According to PET-OMAD-S (machine-learned potential), orthorhombic Mg3SnSe4 (Cmmm) has a bulk modulus B0 of 60 GPa.
According to r2SCAN meta-GGA, copper (Cu) ([001]–[110] shear strain: +1.8%) has an electron-phonon coupling constant λ of 0.127 and a conduction-electron mean free path at 300 K of 40.41 nm. As measured, unstrained Cu (Fm-3m) has an electron–phonon coupling constant of 0.08 (femtosecond pump-probe reflectivity).